formula	space group	functional	formation energy [eV/atom]
antiperovskite Co3SnC	Pm-3m	GGA-PBEsol	-0.1
TiWO5	P4/nmm	r2SCAN+rVV10	-2.7